DFT results

According to transition-state theory on optB88-vdW//r2SCAN+rVV10, Mo(CO)6 adsorbed on a full inhibitor layer of 2,2,6,6-tetramethyl-3,5-heptanedione (enol) (bound by Hthd → C11H19O2* + ½ H2; 1.3 per nm²) on bare Mo(110) (1.54 nm² cell, gas at 10 Pa) (remark: not checked against measurements; it binds more strongly between the inhibitors; with estimated vibrations) has a log10 of the equilibrium fractional coverage by the intact molecule, ignoring reactions (250 °C) of -9.0.
According to r2SCAN-D4//ωB97X-D3(BJ), the gas-phase dissociative ionization e⁻ + TiCl2(NMe2) → TiCl2 + NMe2⁺ + 2 e⁻ (remark: not checked against measurements; a ground state's spin is unsure; the ion is taken intact, though it has a lower isomer) has a thermochemical threshold energy at 0 K of 12.11 eV.
At the r2SCAN+rVV10 level, RuO4 adsorbed on a full inhibitor layer of trichloro(propyl)silane (bound by Si(nPr)Cl3 → SiC3H7Cl* + 2 Cl*; 1.3 per nm²), less one molecule per cell, on pristine Ru(0001) (in-plane cell area 1.57 nm²) (remark: not checked against measurements) shows a molecular adsorption energy (negative if bound) of -4.78 eV.
At the DFT (r2SCAN) level, Fe on Al's site at the threading edge (a-type) dislocation in AlN (P63mc) (Burgers vector 1/3⟨11-20⟩, line along [0001], glide plane (1-100), core structure: 4 ring, one defect per 10.0 Å of line) (remark: not checked against measurements) shows a transition level above the bulk valence band (+1/0, at the core) of 0.86 eV, a transition level above the bulk valence band (0/-1, at the core) of 1.98 eV, a transition level above the bulk valence band (+1/0, in the bulk) of 0.34 eV and a transition level above the bulk valence band (0/-1, in the bulk) of 3.10 eV.
According to r2SCAN+rVV10, SiH₄ on the bare TaC(100) surface (coverage 0.78 × 10¹⁴ cm⁻², molecular state) has a net Bader charge on the adsorbate of 0.13 e and a work function change on adsorption of 0.09 eV.
According to r2SCAN+rVV10//rev-vdW-DF2, N(CH₃)₂_ad on the Si-terminated (112) facet of tetragonal MoSi₂ in the presence of 14.5 preadsorbed silicon atoms per nm² (slab cell with a surface area of 1.65 nm²) (remark: the same calculation in rev-vdW-DF2 missed its lab check on clean surfaces; the surface itself rearranges; the search may have missed a lower arrangement of the layer; the clean surface's cell may differ in width) has a change in adsorption energy from the clean surface (positive if weaker) of -0.09 eV.
According to hybrid DFT (HSE06), N-site O in beta-Si₃N₄ (charge -2, spin 1/2, on the N site with 3 Si at a mean 1.74 Å, about C1 symmetry, nucleus: Si with 4 N at 1.71 to 1.74 Å, 5.1 Å from the atom with the most spin) (remark: this charge is never the stable one; the isotropic part lacks core polarization) has a principal ²⁹Si hyperfine value (smallest in size) of -27.7 MHz, a principal ²⁹Si hyperfine value (middle in size) of -27.9 MHz and a principal ²⁹Si hyperfine value (largest in size) of -32.4 MHz.
At the r2SCAN+rVV10 level, the reaction Al(hfac)2* + F* → Al vacancy + AlF(hfac)2(g) at a top Al atom (originally bonded to 5 F) on (11-20) facet of α-AlF₃ (1.39 nm² slab cell) (remark: not checked against measurements; a state may be metastable) shows a desorption energy of the etch product of 5.11 eV.
According to PBE0-D3(BJ)//ωB97X-D3(BJ), the gas-phase dissociative electron attachment e⁻ + FeBr2(CO) → FeBr2⁻ + CO (remark: not checked against measurements) has a thermochemical threshold energy at 0 K of -1.43 eV.
According to LDA on r2SCAN+rVV10 geometries, a free-standing (010) film of 6 cation layers cut from monoclinic (P21/c) ZrO2 (with 4 H2O taken up on each face per 27 Å² cell) (remark: not checked against measurements) has an energy relative to the bulk monoclinic (P21/c) phase and free H2O at 0 K of -498.1 meV per cation.
At the r2SCAN+rVV10 level, the reaction Si-N + H2O → Si-OH + H-N of one molecule with one Si-N bond in amorphous hydrogenated silicon carbonitride (a-SiCN:H) containing 39 at.% hydrogen (Si₃₆N₂₂C₂₈H₅₄ model) (one representative 1.77 Å bond, attacked Si coordinated by 1 N and 3 C, leaving N by 3 Si at 113° and 119° to that bond) (remark: this method missed its lab check on reaction energies; the glass is a bond-switching model) shows a reaction energy (from the free gas and the empty glass, negative if favourable) of 0.33 eV.
According to hybrid DFT (HSE06), an oxygen divacancy (V_{O}–V_{O}) in C-type Y₂O₃ (charge -1, spin 1/2, about C2 symmetry, nucleus: Y with 6 O at 2.24 to 2.38 Å, 3.95 Å from the atom with the most spin, mean of 2 alike) (remark: hardly checked against measurements for such a metal; the orbital term is left out, and may be large; the isotropic part lacks core polarization) has a principal ⁸⁹Y hyperfine value (smallest in size) of -1.86 MHz, a principal ⁸⁹Y hyperfine value (middle in size) of -2.44 MHz and a principal ⁸⁹Y hyperfine value (largest in size) of -5.46 MHz.
According to CCSD(T)//ωB97X-D3(BJ), the gas-phase ion-pair formation e⁻ + Hf(NMe2)(OH)2 → Hf(OH)2⁺ + NMe2⁻ + e⁻ (remark: not checked against measurements) has a thermochemical threshold energy at 0 K of 9.92 eV.
At the PBE0-D3(BJ)//ωB97X-D3(BJ) level, a gas-phase ligand-exchange intermediate (reactants TiCl₄ + Al(CH₃)₃, products Ti(CH₃)Cl₃ + Al(CH₃)₂Cl) (singlet state, after bond formation but before bond cleavage) (remark: not checked against measurements) shows an enthalpy at 298 K relative to the separated reactants of -37.1 kJ/mol.
At the CCSD(T)//PBE0-D3(BJ) level, the gas-phase reaction BBr3 + HF → BFBr2 + HBr (remark: not checked against measurements; the barrier from the reactants' complex may be much higher) shows an activation enthalpy at 298 K (one step, from separated reactants) of 63.2 kJ/mol.
At the DFT (r2SCAN) level, Ca-doped polar orthorhombic HfO₂ (Pca2₁) with Ca on 3.12% of cation sites and charge-compensating vacancies on 1.56% of O sites ((111) film with εxx = εyy = 0% in the film plane, one quasirandom Hf₃₁CaO₆₃ supercell, monodomain, index 1 for the long axis, index 3 for the polarization direction relative to fluorite) (remark: not checked against measurements) shows a piezoelectric constant e33 of -1.17 C/m², a piezoelectric constant e31 of -1.62 C/m², a piezoelectric constant e32 of -1.43 C/m², a piezoelectric constant e15 of -0.26 C/m² and a piezoelectric constant e24 of 0.57 C/m².